Simulation summary

When Ta3W2Mo (space group Cmmm) is calculated with PET-OMAD-S (machine-learned potential), the heat of formation is -0.11 eV/atom.